* tetragonal CdMgP4Si2 in No. 82: phonons at Γ and the response to a field (r2SCAN) static relative permittivity supplied to AMSET 11.0, effective phonon energy for polar optical scattering 46 meV
* pyrite-type MgSe2, temperature: 900, bands: hse06, carriers: holes, doping: 19: phonons at Γ and the response to a field (r2SCAN) static relative permittivity supplied to AMSET 10.1, effective phonon energy for polar optical scattering 36 meV
* monoclinic P2S6Sn2 in No. 14: phonons at Γ and the response to a field (r2SCAN+rVV10) static relative permittivity supplied to AMSET 45.3, effective phonon energy for polar optical scattering 19 meV
* tetragonal Cd2SeTe in No. 115: phonons at Γ and the response to a field (r2SCAN+rVV10) static relative permittivity supplied to AMSET 10.4, effective phonon energy for polar optical scattering 23 meV
* hexagonal Ba3C3CoN3 in No. 176: phonons at Γ and the response to a field (r2SCAN) static relative permittivity supplied to AMSET 13.9, effective phonon energy for polar optical scattering 31 meV
* Y2WO6 in P2/c: phonons at Γ and the response to a field (r2SCAN) static relative permittivity supplied to AMSET 19.9, effective phonon energy for polar optical scattering 69 meV
* orthorhombic S3SeZn4 in No. 25, temperature: 600, bands: hse06, carriers: holes, doping: 19: phonons at Γ and the response to a field (r2SCAN+rVV10) static relative permittivity supplied to AMSET 8.7, effective phonon energy for polar optical scattering 40 meV
* rhombohedral InPSeZn in No. 160: phonons at Γ and the response to a field (r2SCAN) static relative permittivity supplied to AMSET 11.3, effective phonon energy for polar optical scattering 31 meV
* monoclinic Na2O4PtZn in No. 13, temperature: 600, bands: hse06, carriers: holes, doping: 19: phonons at Γ and the response to a field (r2SCAN) static relative permittivity supplied to AMSET 9.8, effective phonon energy for polar optical scattering 49 meV
* monoclinic Mg2N3Nb in No. 14, temperature: 600, bands: hse06, carriers: holes, doping: 19: phonons at Γ and the response to a field (r2SCAN) static relative permittivity supplied to AMSET 39.2, effective phonon energy for polar optical scattering 79 meV
* rhombohedral Cd4Te5Zn in No. 160: phonons at Γ and the response to a field (r2SCAN+rVV10) static relative permittivity supplied to AMSET 10.6, effective phonon energy for polar optical scattering 21 meV
* orthorhombic GeLi2Te3 in No. 36: phonons at Γ and the response to a field (r2SCAN) static relative permittivity supplied to AMSET 8.9, effective phonon energy for polar optical scattering 28 meV